We ran TM on neutral interstitial boron in Zn9ScMg2 [C2/m] (36-atom cell, μi = μi(pure element)) (remark: doubtful: it includes the strain energy of another functional's geometry) and found that its defect formation energy is 2.20 eV.

We ran DFT-HSE06 on substitutional zinc on the indium site in InAsS4 [I-4] (site fraction 1/5) (remark: doubtful: it includes the strain energy of another functional's geometry) and found that its substitutional energy is 1.75 eV.

When AlCu5Ni2Pt2 [C2] is calculated with SevenNet-l3i5 (machine-learned potential), the polycrystalline shear modulus in the Voigt-Reuss-Hill approximation is 45.74 GPa, the Young's modulus (Voigt–Reuss–Hill average) is 126.3 GPa, the Poisson's ratio (Hill) is 0.381, the polycrystalline P-wave velocity is 4.609 km s⁻¹, the vt (polycrystal) is 2.022 km s⁻¹ and the elastic-constant Debye temperature TD is 291.7 K.

We ran DFT-r2SCAN on a (100)-cut slab of Ni8Nb (thickness ≈ 11 Å, indexed as {110} in the underlying cubic cell, Pd substituted for the outermost Ni) (remark: doubtful) and found that its workfunction is 4.75 eV.

We ran PBEsol+DMFT on substitutional iron on the manganese site in Al8Mn4Y [I4/mmm] (25% Fe doping) and found that its largest screened d-shell local moment in the paramagnetic phase is 2.348 μB and its largest instantaneous d-shell magnetic moment is 2.822 μB.

We ran DFT-PBEsol on Cu2Pd3Ni3Pt4 [I4/mmm] and found that its ρ is 14.63 g/cm3, its mean nearest-neighbour distance is 2.605 Å, its lattice parameter a is 3.799 Å, its length of lattice vector c is 22.06 Å, its average distance from Pd to its 12 nearest neighbors is 2.659 Å and its average distance from Ni to its 12 nearest neighbors is 2.658 Å.

When the (100) facet of GaZn2AgS4 [I-42m] (13.7-Å-thick slab) is calculated with HISS, the calculated minimum direct band gap is 2.936 eV.

We ran DFT-PBEsol on the (100) facet of PtRh2Ru [I4/mmm] (5.7-Å-thick slab) and found that its workfunction is 5.15 eV.